{"compound": "amorphous Nb35Si7Te58 oxide", "method": "r2SCAN meta-GGA", "remark": "a learned potential made the glass", "static dielectric constant": 22.4}
{"compound": "amorphous Si55Y36Mg9 oxide", "method": "r2SCAN meta-GGA", "remark": "a learned potential made the glass", "static dielectric constant": 8.95}
{"compound": "Zr₁₇.₄Hf₈.₇Y₈.₇O₆₅.₂ glass", "method": "r2SCAN meta-GGA", "remark": "a learned potential made the glass", "static dielectric constant": 22.0}
{"compound": "Al₂₁Hf₁₅.₈O₆₃.₂ glass", "method": "r2SCAN meta-GGA", "remark": "a learned potential made the glass", "static dielectric constant": 13.9}
{"compound": "amorphous In37Ga29Sn19Zn15 oxide", "method": "r2SCAN meta-GGA", "remark": "a learned potential made the glass", "static dielectric constant": 14.3}
{"compound": "Si₃₉.₆O₂₃N₃₇.₅ glass", "method": "r2SCAN meta-GGA", "remark": "a learned potential made the glass", "static dielectric constant": 7.08}
{"compound": "Hf₁₉.₉Sc₁₇.₇O₅₄.₃N₈.₁ glass", "method": "r2SCAN meta-GGA", "remark": "a learned potential made the glass", "static dielectric constant": 20.3}
{"compound": "gallium-arsenic-tellurium glass (19 at.% Ga, 29 at.% As and 52 at.% Te)", "method": "r2SCAN meta-GGA", "remark": "a learned potential made the glass", "static dielectric constant": 20.6}
{"compound": "Hf₂₇.₁Ba₇.₆Al₅.₂O₄₁.₅N₁₈.₇ glass", "method": "r2SCAN meta-GGA", "remark": "a learned potential made the glass", "static dielectric constant": 17.2}
{"compound": "Si₁₈.₄Zr₈.₃Al₈O₆₅.₃ glass", "method": "r2SCAN meta-GGA", "remark": "a learned potential made the glass", "static dielectric constant": 7.41}
{"compound": "Ti₂₂Ta₄.₆Al₃.₉Nb₂.₃O₆₇.₂ glass", "method": "r2SCAN meta-GGA", "remark": "a learned potential made the glass", "static dielectric constant": 25.3}
{"compound": "Hf₂₁.₃Si₁₂O₆₆.₇ glass", "method": "r2SCAN meta-GGA", "remark": "a learned potential made the glass", "static dielectric constant": 11.8}
{"compound": "silicon-selenium-sulfur glass (10 at.% Si, 76 at.% Se and 14 at.% S)", "method": "r2SCAN meta-GGA", "remark": "a learned potential made the glass", "static dielectric constant": 6.70}
{"compound": "Ge₁₃.₉Ti₁₀.₉Nb₂Te₆.₃O₆₇ glass", "method": "r2SCAN meta-GGA", "remark": "a learned potential made the glass", "static dielectric constant": 13.7}
{"compound": "Sn₁₇.₉Al₁₄.₆In₄O₆₃.₆ glass", "method": "r2SCAN meta-GGA", "remark": "a learned potential made the glass", "static dielectric constant": 12.8}
{"compound": "In₂₈.₉W₄.₈Si₂.₉O₆₃.₄ glass", "method": "r2SCAN meta-GGA", "remark": "a learned potential made the glass", "static dielectric constant": 13.8}
{"compound": "Ta₁₉.₃Si₈.₄Hf₂.₄O₆₉.₉ glass", "method": "r2SCAN meta-GGA", "remark": "a learned potential made the glass", "static dielectric constant": 11.6}
{"compound": "arsenic-tellurium-selenium glass (31 at.% As, 10 at.% Te and 59 at.% Se)", "method": "r2SCAN meta-GGA", "remark": "a learned potential made the glass", "static dielectric constant": 12.3}
{"compound": "B₂₈.₈Mg₉.₁Zr₃.₃O₅₈.₈ glass", "method": "r2SCAN meta-GGA", "remark": "a learned potential made the glass", "static dielectric constant": 6.18}
{"compound": "Al₂₅.₅Y₁₁Si₅.₉O₃₉.₁N₁₈.₄ glass", "method": "r2SCAN meta-GGA", "remark": "a learned potential made the glass", "static dielectric constant": 12.3}
{"compound": "amorphous Ge32S36Se32", "method": "r2SCAN meta-GGA", "remark": "a learned potential made the glass", "static dielectric constant": 6.91}
{"compound": "SiC₀.₇₅₄ glass (density 2.564 g/cm³)", "method": "r2SCAN meta-GGA", "remark": "a learned potential made the glass", "static dielectric constant": 13.1}
{"compound": "amorphous La80Hf20 oxide", "method": "r2SCAN meta-GGA", "remark": "a learned potential made the glass", "static dielectric constant": 25.3}
{"compound": "ITO glass (In:Sn = 95:5)", "method": "r2SCAN meta-GGA", "remark": "a learned potential made the glass", "static dielectric constant": 17.5}